Q: What does MACE-MPA-0 (machine-learned potential) give for a neutral vacant gold site (site 7 of 7) in manganese gold germanide (MnAu14Ge) (space group No. 38) (32-site supercell, all Δμ = 0 relative to the elemental phases)?
A: The defect formation energy is 0.38 eV.

Task: estimate the rVV10 result for a neutral S-on-Se antisite (site 3 of 7) in HfSn4S3Se7 (space group P3m1) (45-atom cell, from the pure elements).
Answer: defect formation energy -0.33 eV

Q: What does LDA give for a neutral vacant gallium site (site 1 of 6) in Ga3AlN2Sb2 (space group No. 1) (32-site supercell, all Δμ = 0 relative to the elemental phases) (remark: doubtful: it includes the strain energy of another functional's geometry)?
A: The defect formation energy is 1.19 eV.

Q: What does r²SCAN+SOC give for a neutral Hf-on-Ge antisite in HfIrGe (space group P63mc) (36-atom cell, from the pure elements) (remark: doubtful: it includes the strain energy of another functional's geometry)?
A: The defect formation energy is 0.77 eV.

Task: estimate the r²SCAN+SOC result for a neutral vacant phosphorus site in barium platinum phosphide (BaPtP2) (space group No. 10) (32-site supercell, all Δμ = 0 relative to the elemental phases) (remark: doubtful: it includes the strain energy of another functional's geometry).
Answer: defect formation energy 2.22 eV

Task: estimate the PBEsol result for a neutral vacant titanium site in copper titanium telluride (Cu4TiTe4) (space group No. 121) (36-site supercell, all Δμ = 0 relative to the elemental phases) (remark: doubtful).
Answer: defect formation energy 2.89 eV

Task: estimate the PET-MAD-S 1.6 (machine-learned potential) result for a neutral zinc antisite on the magnesium site in Mg2Cu3Zn intermetallic (space group No. 194) (36-site supercell, all Δμ = 0 relative to the elemental phases).
Answer: defect formation energy 0.42 eV

Task: estimate the SevenNet-0 (machine-learned potential) result for a neutral vacant silicon site (site 3 of 3) in calcium nickel zinc silicide (Ca2Ni3ZnSi4) (space group No. 115) (30-site supercell, all Δμ = 0 relative to the elemental phases).
Answer: defect formation energy 1.22 eV